{"formula": "Y2CoNi4Si3", "sg": "P-4m2", "case": "at 2 GPa", "xc": "DFT-LDA", "density of states within about 0.2 eV of the Fermi level [states/eV per atom]": 0.861, "spin polarisation near the Fermi level [%]": -20.64, "largest spin moment on one atom [μB]": 1.256}
{"formula": "Co₃Ti₂Si", "sg": "P3̄m1, no. 164", "xc": "DFT-LDA", "density of states within about 0.2 eV of the Fermi level [states/eV per atom]": 1.142, "spin polarisation near the Fermi level [%]": -5.91, "largest spin moment on one atom [μB]": 0.411}
{"formula": "UCo2Ge2", "sg": "I4/mmm", "xc": "DFT (PBEsol)", "density of states within about 0.2 eV of the Fermi level [states/eV per atom]": 1.788, "spin polarisation near the Fermi level [%]": 67.99, "largest spin moment on one atom [μB]": 1.515}
{"formula": "Au₅In", "sg": "P2/m, no. 10", "xc": "HSE06 hybrid DFT", "density of states within about 0.2 eV of the Fermi level [states/eV per atom]": 0.239, "energy relative to the R32 structure [meV/atom]": 3.72}
{"formula": "LaZnPb", "sg": "P6₃mc, no. 186", "xc": "HSE06 hybrid DFT", "density of states within about 0.2 eV of the Fermi level [states/eV per atom]": 0.458}
{"formula": "BaCu2Al", "sg": "R-3m", "xc": "r2SCAN meta-GGA", "density of states within about 0.2 eV of the Fermi level [states/eV per atom]": 0.495, "mean Fermi velocity [10⁵ m/s]": 5.970, "shear modulus (Hill average) [GPa]": 22.75, "Young's modulus (Hill average) [GPa]": 59.84, "elastic constant C11 [GPa]": 125.4, "elastic constant C12 [GPa]": 41.23}
{"formula": "Cu₃InSn₃Bi", "sg": "Pmm2, no. 25", "case": "P = 1.5 GPa", "xc": "DFT (PBEsol)", "remark": "doubtful: the k-mesh, or the interpolation on it, may be too coarse", "density of states within about 0.2 eV of the Fermi level [states/eV per atom]": 0.357}
{"formula": "PuSe", "sg": "Pm-3m", "xc": "LDA (VWN)", "density of states within about 0.2 eV of the Fermi level [states/eV per atom]": 2.376, "mean Fermi velocity [10⁵ m/s]": 1.028, "spin polarisation near the Fermi level [%]": 90.48, "largest spin moment on one atom [μB]": 5.275}
{"formula": "FeIrPt₆", "sg": "I4/mmm, no. 139", "xc": "r2SCAN+SOC", "density of states within about 0.2 eV of the Fermi level [states/eV per atom]": 0.767, "largest spin moment on one atom [μB]": 3.444, "largest orbital moment on one atom, in size [μB]": 0.059}
{"formula": "La₃FeIn", "sg": "Pm3̄m, no. 221", "xc": "r2SCAN meta-GGA", "density of states within about 0.2 eV of the Fermi level [states/eV per atom]": 0.865, "shear modulus (Hill average) [GPa]": 23.99, "Young's modulus (Hill average) [GPa]": 62.03, "elastic constant C11 [GPa]": 81.57, "elastic constant C12 [GPa]": 34.02, "elastic constant C44 [GPa]": 24.14}
{"formula": "ordered Fe₃Sn₀.₅Si₀.₅", "sg": "P4/mmm, no. 123", "case": "+2.4% [110] uniaxial strain", "xc": "r2SCAN meta-GGA", "density of states within about 0.2 eV of the Fermi level [states/eV per atom]": 0.715, "spin polarisation near the Fermi level [%]": -48.23, "largest spin moment on one atom [μB]": 2.733}
{"formula": "HfTaMo₂Ge₂", "sg": "P4mm, no. 99", "xc": "DFT (PBEsol)", "density of states within about 0.2 eV of the Fermi level [states/eV per atom]": 0.699}